Calculated properties

- amorphous In-Ga-Zn-O (In:Ga:Zn = 2:1:3), Zn atom (bonded to 4 O at 1.88 to 2.03 Å), pristine structure from quench run 4: LAK on r2SCAN geometries (remark: such values missed their lab check; a learned potential made the glass) ⁶⁷Zn quadrupolar coupling constant C_Q -23.4 MHz
- amorphous indium zinc oxide with an atomic In:Zn ratio of 5:1, Zn atom (bonded to 4 O at 1.92 to 2.02 Å), pristine structure from quench run 7: r2SCAN with semicore states (remark: such values missed their lab check; a learned potential made the glass) ⁶⁷Zn quadrupolar coupling constant C_Q -14.9 MHz